Crystal  Symmetry  Theory  Remark  Bulk modulus [GPa]
orthorhombic Li2HgSiS2Se2  Fmm2, no. 42  GGA-PBEsol  -  40
triclinic Sn3STe3Se2  P1, no. 1  rVV10  -  41
trigonal Pt2PdAu3  P-3m1, no. 164  GGA-PBEsol  -  216
MgZrNi2  P4/mmm  SevenNet-l3i5 (machine-learned potential)  -  92
monoclinic MgSbSe2Br  C2/m, no. 12  PET-OMat-S (machine-learned potential)  -  21
monoclinic OsInO4  P21/c, no. 14  r²SCAN  doubtful  208
rhombohedral Mn2GaB6  R-3m, no. 166  PET-OMat-S (machine-learned potential)  -  195
rhombohedral CdZn4S4Te  R3m, no. 160  GGA-PBEsol  -  66
rhombohedral In2Ga3As3Sb2  R3m, no. 160  PET-OMat-S (machine-learned potential)  -  46
cubic TiTaWAl  F-43m, no. 216  HSE  -  195
tetragonal RuNiCuAl3  P4mm, no. 99  GGA-PBEsol  -  168
cubic Mg2NiAg  Fm-3m, no. 225  r²SCAN  -  84
In4AlGaN6  Pm  GGA-PBEsol  -  151
orthorhombic Mg4Mn4Sn2SiGe  Imm2, no. 44  PET-OMat-S (machine-learned potential)  -  65
rhombohedral CaIn2As2  R-3m, no. 166  r²SCAN  -  53
tetragonal In2SbTe  P4/mmm, no. 123  GGA-PBEsol  -  53
trigonal Ti3SSe3Te2  P3m1, no. 156  rVV10  -  36
monoclinic Cs6Au2I3Br  C2, no. 5  PET-OMat-S (machine-learned potential)  -  8
orthorhombic ZrRuPtZn  Pmmm, no. 47  SevenNet-l3i5 (machine-learned potential)  -  191
TaSi2C3  P63mc  MACE-MPA-0 (machine-learned potential)  -  190
trigonal Ru3AlNi2  P3m1, no. 156  PET-OMat-S (machine-learned potential)  -  225
tetragonal BaCaZnAu2  I-4m2, no. 119  GGA-PBEsol  -  49
WSnMo2S8  P-6m2  rVV10  -  54
tetragonal Lu4N3  I4/mmm, no. 139  GGA-PBEsol  -  149
trigonal Sc2PdAl6  P-3m1, no. 164  PET-MAD-S 1.6 (machine-learned potential)  -  87
SnW4S3Se7  P3m1  GFN1-xTB (tight binding)  -  69
trigonal Ta2V3CN4  P3m1, no. 156  GGA-PBEsol  -  340
cubic Au4Pb4Bi3Sb  P-43m, no. 215  PET-OMAD-S (machine-learned potential)  -  65
rhombohedral Ti3Mo3Sb2  R32, no. 155  GGA-PBEsol  -  188
rhombohedral Ti2Cu2C  R-3m, no. 166  MACE-MPA-0 (machine-learned potential)  -  132
tetragonal RhCu3Al4  P4/mmm, no. 123  GGA-PBEsol  -  148
tetragonal HfNbRh6  P4/mmm, no. 123  PET-OMat-S (machine-learned potential)  -  229